According to r2SCAN+rVV10, a top Al atom (originally bonded to 5 F) carrying 1 CO on a-AlF3 (1.39 nm² surface cell) (remark: a state may be metastable; one site of one small amorphous model) has a Bader charge of the Al atom of 2.63 e, a combined Bader charge of the ligands of 0.01 e, an outward shift of the Al atom of 0.11 Å, a shortest bond distance from the Al atom to the surface of 1.78 Å and a CN of Al to the surface (remaining bonds, excluding ligands) of 3.
According to LAK, Al_Ta in the TaN(001)/a-SiO2/TaN(001) stack with 4.0 excess O per nm² (interface 1, 2.1 Å from the electrode's outermost plane, site bonded to 5 N and 1 O, 8.0×10¹³ /cm²) (remark: one site in one model; the defect moves or rebonds away from this site; includes another atom's leaving its site) has a Bader charge of the Al atom of 2.58 e.